DFT (PBEsol) run on Pb2Hg4SSe5 (space group P3m1, #156) finished: optical reflectivity at a wavelength of 589 nm = 31.61 %, RI at 589 nm = 3.223, optical extinction coefficient at a wavelength of 589 nm = 1.008, RI at 193 nm = 1.662, optical extinction coefficient at a wavelength of 193 nm = 1.837
DFT (PBEsol) run on Cs4Mg2Cd2Sb3As (space group Fmm2, #42), at 2 GPa (remark: doubtful: the gap is so narrow that the bands may be inverted) finished: CBM effective mass = 0.20 m_e
HSE06+D3 run on nitronium nitrate (N2O5), at 1 GPa finished: calculated energy band gap = 3.05 eV
DFT (PBEsol) run on Ga2GeS5 (space group Cmcm, #63) finished: cell volume per atom = 24.4 A^3/atom